Computed values

In2FeRuGa2 in Amm2 by r2SCAN (remark: doubtful: it includes the strain energy of another functional's geometry) → formation energy referenced to the Cmcm phases of InRuGa and InFeGa 22.93 meV/atom